crystal & symmetry & system & functional & result \\
\hline
Al$_{11}$Co & P-3m1 & neutral Al vacancy (V$_{\mathrm{Al}}$) (site 4 of 6), 48-atom cell & r²SCAN & DOS within ~0.4 eV of E$_F$ 0.405 states/eV per atom; near-E$_F$ spin polarization -12.31 %; highest spin moment of any atom 1.083 μ_B \\
In$_{14}$Ni$_3$Pd$_3$ & R3m & - & HSE & DOS within ~0.4 eV of E$_F$ 0.202 states/eV per atom \\
LaYGa2 & P4/mmm & - & GGA-PBEsol & DOS within ~0.4 eV of E$_F$ 0.562 states/eV per atom \\
ordered Ta$_{0.5}$Nb$_{2.5}$VC$_2$ & Pm & - & HSE03 & DOS within ~0.4 eV of E$_F$ 0.331 states/eV per atom \\